Calculated properties

With DFT (r2SCAN), we obtain for trigonal Ag2PtMg3 (P-3m1) a Pt 5d electron count per atom (filled states) of 9.5, a DOS-weighted average of E − EF over occupied Pt 5d states of -3.13 eV, an Ag 4d electron count per atom (filled states) of 9.9 and a DOS-weighted average of E − EF over occupied Ag 4d states of -5.47 eV. With r2SCAN+rVV10, we obtain for monoclinic C16H16I2O14Zn2 (C2) a single-crystal elastic constant C44 of 8.3 GPa, a single-crystal elastic constant C55 of 19.5 GPa, a single-crystal elastic constant C66 of 10.9 GPa, a single-crystal elastic constant C15 of 11.6 GPa, a single-crystal elastic constant C25 of -0.1 GPa and a single-crystal elastic constant C35 of 17.6 GPa. Calculations on tetragonal SnPd6Te2 (I4mm) with DFT (r2SCAN) yield a Drude plasma frequency of 3.45 eV, an rms electron group velocity at EF of 4.60 ×10⁵ m/s, a ρ·λ of 21.2 ×10⁻¹⁶ Ω m², a lowest plasma frequency ωp of 1.83 eV, a max. plasma freq. of 4.03 eV and a best-axis ρλ of 15.7 ×10⁻¹⁶ Ω m². With hybrid DFT (HSE06), we obtain for Hf2RhIrAs2 (Pm) a computed band-gap energy of 0.56 eV. With r2SCAN+rVV10, we obtain for monoclinic UTeBr3 (P2/c) an atomic volume of 35.3 Å^3/atom. With DFT (r2SCAN), we obtain for cubic Y4N3 (Pm-3m) a ⟨q_Bader⟩(Y) of 1.65 e and a ⟨q_Bader⟩(N) of -2.02 e. Calculations on orthorhombic Pt2Ca2Sr (Cmc2_1) with DFT (r2SCAN) yield a Drude plasma frequency of 1.51 eV, an rms electron group velocity at EF of 3.54 ×10⁵ m/s, a ρ·λ of 82.1 ×10⁻¹⁶ Ω m², a lowest plasma frequency ωp of 1.39 eV, a max. plasma freq. of 1.71 eV and a best-axis ρλ of 67.0 ×10⁻¹⁶ Ω m². With DFT (r2SCAN), we obtain for tetragonal PtNi9Ge2 (P4/mmm) a resistivity × MFP, worst axis of 15.5 ×10⁻¹⁶ Ω m² and a spin polarization of the current of 36 %.